DFT results

Within DFT-HSE06, RbIn2 [#74] (in the CsIn2 lattice) is found to have a calculated band gap of 0.00 eV.
Sc6InN7 [I4/mmm] was studied in PET-OMAD-S (machine-learned potential), where its volume equals 11.4 A^3/atom.
Within PET-OMAD-S (machine-learned potential), LuMoO4Br [P-1] (+0.8% uniaxial strain along [001]) (remark: without LO-TO splitting) is found to have a highest Γ-point phonon frequency of 913 cm-1.
krypton [#223] was studied in HSE06+BSE, where its electron–hole binding energy of the lowest direct excitonic state equals 2.054 eV, its energy of the lowest optically active exciton equals 6.399 eV and its refractive index n at 589 nm with electron-hole interaction equals 1.432. Experimentally, Kr (solid, Fm-3m) has an exciton binding energy of 1.5 eV (Frenkel exciton ground state) and a refractive index of 1.367 (at 589 nm, 67 K).
Within HSE06+D3(BJ), Sb4S2Te3Se [#6] (remark: doubtful: it includes the strain energy of another functional's geometry) is found to have a formation energy referenced to the R-3m phases of Sb2STe2 and Sb2SSe2 of 1.932 meV/atom.
VMoNbS6 [#8] (biaxially strained by +2% in the (001) plane, cell otherwise fixed) was studied in DFT-r2SCAN, where its D(E) averaged from about 0.2 eV below to about 0.2 eV above E_F equals 0.417 states/eV per atom.
LaLu3N2Se2F2 [#8] (biaxially strained by +1% in the (010) plane, cell otherwise fixed) was studied in DD-r2SCANH+SOC, where its calculated E_g^dir equals 3.209 eV.
Within DFT-PBEsol, SnGe5Si2 [#35] is found to have a calculated band gap of 0.00 eV.
Within MACE-MPA-0 (machine-learned potential), Ir3Zn [#187] (in the Co3Zn lattice) (remark: without LO-TO splitting) is found to have a highest Γ-point phonon frequency of 371 cm-1.
calcium metavanadate [#12] was studied in DFT-PBEsol, where its volume equals 14.5 A^3/atom.
LiSiNO [Pmmn] was studied in BLYP, where its volume equals 8.2 A^3/atom.
Within HISS, BaAgBi [P63/mmc] is found to have a calculated E_g^dir of 0.173 eV.